| Compound | Symmetry | Functional | Remark | Bulk over shear modulus | Longitudinal sound speed [km/s] | Transverse sound speed [km/s] | Mean sound speed [km/s] | Debye temperature [K] | Minimum lattice thermal conductivity [W/(m K)] |
|---|---|---|---|---|---|---|---|---|---|
| Pt<sub>4</sub>Mg<sub>3</sub>Sc<sub>2</sub> | C2/m | DFT-r2SCAN | metallic, and in good metals electrons carry most of the heat | 2.62 | 4.21 | 2.12 | 2.38 | 275 | 0.71 |
| Pt<sub>5</sub>MgSi | P4/mmm | DFT-r2SCAN | metallic, and in good metals electrons carry most of the heat | 2.49 | 4.52 | 2.31 | 2.59 | 310 | 0.82 |
| Ta<sub>3</sub>In<sub>2</sub>Te<sub>6</sub> | R32 | r2SCAN+rVV10 | metallic, and in good metals electrons carry most of the heat | 1.47 | 3.15 | 1.88 | 2.09 | 204 | 0.42 |
| Ga<sub>2</sub>TeS<sub>2</sub> | Cc | r2SCAN+rVV10 | - | 1.63 | 3.72 | 2.16 | 2.40 | 243 | 0.52 |
| CrGeS<sub>3</sub> | R-3 | r2SCAN+rVV10 | - | 1.66 | 4.52 | 2.61 | 2.90 | 321 | 0.75 |
| MgLa<sub>2</sub>S<sub>4</sub> | Pnma | r2SCAN+rVV10 | - | 3.08 | 4.74 | 2.26 | 2.54 | 249 | 0.56 |
| Rh<sub>2</sub>Sm | Fd-3m | DFT-r2SCAN | metallic, and in good metals electrons carry most of the heat | 2.70 | 4.69 | 2.34 | 2.62 | 298 | 0.76 |
| AuAg<sub>2</sub>Pt | R-3m | DFT-r2SCAN | metallic, and in good metals electrons carry most of the heat | 3.65 | 3.72 | 1.67 | 1.88 | 219 | 0.60 |